Q: What does r2SCAN give for Y4Sn3 (space group I-43d)?
A: The heat of formation is -0.89 eV per atom.